Simulation summary

Zr6N (space group P-3m1), (10-19) surface by DFT-r2SCAN -> vacuum work function 3.35 eV
TiPdAu₂ (space group Pmmn, no. 59), (021) surface plane by DFT-r2SCAN -> vacuum work function 4.74 eV
LaNiAg (space group Cmcm), (010) surface, no spin by DFT-r2SCAN -> vacuum work function 4.14 eV
Ca₂Pd₂Ag (space group Immm, no. 71), (101) surface plane by DFT-r2SCAN -> vacuum work function 2.99 eV
Nb₂Co₃Ge (space group P6₃/mmc, no. 194), (11-20) surface plane, no spin by DFT-PBEsol -> vacuum work function 4.57 eV
Y₂SiP (space group Cmcm, no. 63), (111) surface plane by r²SCAN+rVV10 -> vacuum work function 3.57 eV
HfIrCu (space group Cmcm), (130) surface by DFT-r2SCAN -> vacuum work function 4.08 eV
ErPdGa2 (space group Cmcm), (021) surface by DFT-r2SCAN -> vacuum work function 3.65 eV
ZrGa₃ (space group I4/mmm, no. 139), (112) surface plane by DFT-r2SCAN -> vacuum work function 3.81 eV
MgCu2-type CaAl₂, (311) surface plane by DFT-r2SCAN -> vacuum work function 3.41 eV
Ta₇Co₆ (space group R-3m, no. 166), (10-14) surface plane by DFT-r2SCAN -> vacuum work function 4.19 eV
NiAs-type NiBi (space group P6₃/mmc, no. 194), (21-30) surface plane, no spin by DFT-r2SCAN -> vacuum work function 4.17 eV
LaPd (space group Cmcm, no. 63), (101) surface plane by DFT-r2SCAN -> vacuum work function 2.82 eV
AuRuTe₄ (space group P2/m, no. 10), (10-2) surface plane by DFT-r2SCAN -> vacuum work function 5.25 eV
LaPd₂Ga (space group Pnma, no. 62), (101) surface plane by DFT-r2SCAN -> vacuum work function 2.76 eV
Sc₃Ni₂ (space group P-1, no. 2), (20-1) surface plane, no spin by DFT-r2SCAN -> vacuum work function 3.57 eV
Y₂Zn₃ (space group Cmcm, no. 63), (010) surface plane by DFT-r2SCAN -> vacuum work function 2.93 eV
ScPtAl (space group Pnma, no. 62), (001) surface plane by DFT-r2SCAN -> vacuum work function 3.59 eV
LiCa₂Pd₃ (space group R-3m, no. 166), (20-25) surface plane by DFT-r2SCAN -> vacuum work function 2.91 eV
YAg₂Zn₃ (space group P6/mmm, no. 191), (11-21) surface plane by DFT-r2SCAN -> vacuum work function 3.97 eV
Y3Pd2In3 (space group Cmcm), (021) surface by DFT-r2SCAN -> vacuum work function 3.40 eV
ordered Ta₀.₅Nb₀.₅ (space group Cmmm, no. 65), (111) surface plane by DFT-r2SCAN -> vacuum work function 4.70 eV
Ti₄VSi₃ (space group P-31m, no. 162), (11-22) surface plane by DFT-r2SCAN -> vacuum work function 4.08 eV
CuAuSn (space group I4/mmm, no. 139), (112) surface plane by DFT-r2SCAN -> vacuum work function 4.54 eV
ScCuIn2 (space group Cmcm), (132) surface by r²SCAN+rVV10 -> vacuum work function 4.24 eV
D019 WIr3 (space group P63/mmc), (10-10) surface by DFT-r2SCAN -> vacuum work function 5.18 eV
Sc₄Co₃Ru (space group P4/mmm, no. 123), (110) surface plane by DFT-r2SCAN -> vacuum work function 4.12 eV
Zr6AlTe2 (space group P-62m), (10-10) surface by DFT-PBEsol -> vacuum work function 3.63 eV
Co₂B (space group I4/mcm, no. 140), (001) surface plane by DFT-r2SCAN -> vacuum work function 5.15 eV
Y₂ScRu (space group Pnma, no. 62), (010) surface plane by DFT-r2SCAN -> vacuum work function 2.70 eV
Rh₃Cu₂Sb (space group P-3m1, no. 164), (10-11) surface plane by r²SCAN+rVV10 -> vacuum work function 4.69 eV
HfSn (space group P213), (210) surface by DFT-r2SCAN -> vacuum work function 4.23 eV